Crystal & Space group & Case & Method & Remark & Result \\
\hline
AgAlTeSe & I212121 & - & r2SCAN+D4 & doubtful: it includes the strain energy of another functional's geometry & ΔH_f -0.55 eV atom⁻¹ \\
plutonium(III) oxybromide & No. 129 & - & optPBE-vdW & - & maximum local spin moment 4.995 Bohr magnetons \\
ordered Sc4As0.5P0.5Bi3 & No. 71 & - & r²SCAN & - & ΔH_f -1.01 eV atom⁻¹ \\
Al3TiN4 & No. 139 & (100) face, d_slab = 4.1 Å & r²SCAN & - & surface energy σ 1.52 J/m2 \\
AuNi4 & No. 12 & - & r²SCAN & - & aggregate compressional wave velocity V_P 4.922 km/s; polycrystalline shear wave velocity 2.451 km/s; elastic-constant Debye temperature T_D 357.4 K \\
Ba5InAl5 & P-6m2 & neutral Ba vacancy (5-fold site), 33-atom cell, from the pure elements & GGA-PBEsol & - & formation energy E_f 2.06 eV \\
Al2Co2Ti & No. 139 & neutral interstitial H (H_i), 25-atom host supercell & r²SCAN & doubtful & net spin magnetic moment per cell 16.2 Bohr magnetons \\
AlMgAu4Pd6 & No. 38 & - & r²SCAN & - & cell volume per atom 15.8 Å³ per atom \\
InSc2Y3N6 & No. 65 & (010) face, d_slab = 7.1 Å & GAM & - & electron affinity (EA) 2.20 eV \\
InTi3 & No. 225 & - & r²SCAN & - & mean density of states in a window of roughly ±0.4 eV centred on E_F 0.870 states/eV per atom; spin polarization near the Fermi level -22.17 %; maximum local spin moment 1.603 Bohr magnetons \\
Ca2N2S & C2/c & (010) surface, 7.7 Å film & r²SCAN & - & surface energy σ 0.76 J/m2 \\
Pt3AuZn4 & P4/mmm & - & GGA-PBEsol & - & bulk elastic modulus 182 GPa \\